First-principles data

- ordered K₀.₂₅Li₀.₇₅I (Pm-3m, no. 221): DFT (PBE) (remark: doubtful: the cell and its end members may not have kept one structure) energy relative to the composition-weighted average of KI and LiI in their Fm-3m forms 97.47 meV per atom